Calculated properties

Formula; Case; Theory; Remark; Result
O_i near the a-Al2O3/a-In3GaZn2O8 interface; 2.3 Å into a-Al2O3 from interface 1, q = +2: 2 O neighbours, q = -2: 1 Al + 1 In + 1 Zn neighbours; TASK; "one site in one model; a metastable level in HSE06; the glass itself may hold the carrier; its depth differs with its charge; the same calculation in HSE06 missed its lab check"; Fermi level above the amorphous In3GaZn2O8 VBM at which charge states -1 and -2 have equal formation energy 0.82 eV
C substituting for O near the a-HfO2/a-In3GaZn2O8 interface; a-In3GaZn2O8 side of interface 1, d = 0.5 Å; DFT-HSE06; "one site in one model; one charge is only metastable; the glass itself may hold the carrier; includes a wider rearrangement of the stack; this method missed its lab check"; "Fermi level above the amorphous In3GaZn2O8 VBM at which charge states +4 and +3 have equal formation energy 2.66 eV; Fermi level above the amorphous In3GaZn2O8 VBM at which charge states +2 and -2 have equal formation energy 2.96 eV; Fermi level above the amorphous In3GaZn2O8 VBM at which charge states +1 and 0 have equal formation energy 2.67 eV; Fermi level above the amorphous In3GaZn2O8 VBM at which charge states 0 and -1 have equal formation energy 2.80 eV"